Calculated properties

[AM05] η-Fe5Si3: N(E) within ~0.4 eV of EF = 0.958 states/eV per atom, near-EF spin polarization = -42.53 %, largest on-site spin moment = 1.812 Bohr magnetons [observed: ordered moment = 1.05 μB (D8_8 (Mn5Si3 type), for Fe, 0 K, 4d site)]